Calculated properties

r2SCAN gives LaZr3N4 [Cmmm] a phonon-limited resistivity at 300 K of 23.4 μΩ cm.

PBEsol predicts that Pt2CuZn [P4/mmm] has a phonon-limited resistivity at 300 K of 5.1 μΩ cm.

r2SCAN predicts that orthorhombic W₂N (ditungsten nitride) [Pmmn, orthorhombic] has a phonon-limited resistivity at 300 K of 28.1 μΩ cm. In experiments on W2N (β, Fm-3m), the resistivity is 71 μΩ cm (298 K).

PBEsol predicts that tetragonal Cu₃AlS₄ [I4̄2m, tetragonal] has a phonon-limited resistivity at 300 K of 34.4 μΩ cm.

PBEsol predicts that YTiRu2 [P4/mmm] has a phonon-limited resistivity at 300 K of 5.9 μΩ cm.

r2SCAN gives FeB-type hafnium monosilicide a phonon-limited resistivity at 300 K of 18.2 μΩ cm.

r2SCAN gives VMoIrAu [Pmmm] (on the lattice of VMoIrRh) a phonon-limited resistivity at 300 K of 20.9 μΩ cm.

r2SCAN gives tetragonal ZrSb₂ (zirconium diantimonide) [I4/mcm, tetragonal] (remark: doubtful) a phonon-limited resistivity at 300 K of 56.9 μΩ cm.

PBEsol predicts that Zr3IrCuNiAl3 [P-6] has a phonon-limited resistivity at 300 K of 50.9 μΩ cm.

r2SCAN predicts that tetragonal Ni₂AuGa [P4/mmm, tetragonal] has a phonon-limited resistivity at 300 K of 31.6 μΩ cm.

r2SCAN gives RuRh2Pd [P4/mmm] a phonon-limited resistivity at 300 K of 9.6 μΩ cm.

PBEsol gives cubic Mo₃P (trimolybdenum phosphide) [Pm3̄n, cubic] a phonon-limited resistivity at 300 K of 22.4 μΩ cm.

PBEsol gives hexagonal Sc₂TeS [P6₃/mmc, hexagonal] (under biaxial strain of -2.4% in the (0001) plane) a phonon-limited resistivity at 300 K of 20.1 μΩ cm.

PBEsol predicts that trigonal CaIn₂Si₂ [P3̄m1, trigonal] has a phonon-limited resistivity at 300 K of 35.3 μΩ cm.

PBEsol predicts that orthorhombic HfTiNb₆ [Cmmm, orthorhombic] (remark: doubtful) has a phonon-limited resistivity at 300 K of 47.8 μΩ cm.

r2SCAN gives hexagonal Y₃IrCu₂Al₃ [P6̄2m, hexagonal] a phonon-limited resistivity at 300 K of 94.9 μΩ cm.

r2SCAN predicts that hexagonal WMoSi₂ [P6̄m2, hexagonal] has a phonon-limited resistivity at 300 K of 16.3 μΩ cm.

r2SCAN gives tetragonal SrAg₂Ge₂ [I4/mmm, tetragonal] (in the unit cell of SrNi₂Ge₂) a phonon-limited resistivity at 300 K of 6.9 μΩ cm.

r2SCAN predicts that tetragonal Sc₄TiO₄ [I4/m, tetragonal] (in the unit cell of Sc₄TiN₄) (remark: doubtful) has a phonon-limited resistivity at 300 K of 137.2 μΩ cm.

PBEsol gives HfTiCN [Pmn21] a phonon-limited resistivity at 300 K of 28.0 μΩ cm.

PBEsol gives hexagonal ZrTiSi [P6̄2m, hexagonal] a phonon-limited resistivity at 300 K of 36.4 μΩ cm.

r2SCAN predicts that CuAl7 [P4/mmm] (on the lattice of AgAl7) has a phonon-limited resistivity at 300 K of 5.2 μΩ cm.

PBEsol predicts that V3WSi2 [Fmm2] (on the lattice of Ta3WSi2) (remark: doubtful) has a phonon-limited resistivity at 300 K of 116.8 μΩ cm.

r2SCAN gives monoclinic Nb₃W₅ [C2, monoclinic] a phonon-limited resistivity at 300 K of 4.9 μΩ cm.

PBEsol predicts that cubic CoInSb [F4̄3m, cubic] has a phonon-limited resistivity at 300 K of 17.4 μΩ cm.

r2SCAN gives tetragonal Ta₂Co [I4/mcm, tetragonal] a phonon-limited resistivity at 300 K of 48.3 μΩ cm.

r2SCAN gives tetragonal SrZn₂InSi [I4mm, tetragonal] a phonon-limited resistivity at 300 K of 18.4 μΩ cm.

r2SCAN gives tetragonal RuO₂ (ruthenium dioxide) [P4₂/mnm, tetragonal] (+0.5% strain applied along the [100] axis) a phonon-limited resistivity at 300 K of 32.2 μΩ cm. Measurements on unstrained RuO2 (P42/mnm) find a resistivity of 50 μΩ cm.

r2SCAN predicts that TiTa2Ru5Al2 [P4/mmm] has a phonon-limited resistivity at 300 K of 12.1 μΩ cm.

PBEsol predicts that V4GaAlN2 [P-6m2] has a phonon-limited resistivity at 300 K of 26.5 μΩ cm.

r2SCAN predicts that orthorhombic Ta₄WMoCu₂ [Amm2, orthorhombic] has a phonon-limited resistivity at 300 K of 34.1 μΩ cm.

r2SCAN predicts that SrMg6Y [P4/mmm] (on the lattice of CaMg6Y) has a phonon-limited resistivity at 300 K of 18.9 μΩ cm.